Within r2SCAN shifted to the HSE06 gap+SOC, rhombohedral Rb3Bi3ZrS8 (space group #166) is found to have a long-wavelength index of refraction of 2.72, an optical dielectric constant of 7.41, an index of refraction n for 589 nm light of 3.28, a long-wavelength refractive-index anisotropy of 0.425, an optical birefringence at 589 nm of 0.874 and a photon energy at which the direct absorption coefficient reaches 1 μm⁻¹ of 2.31 eV.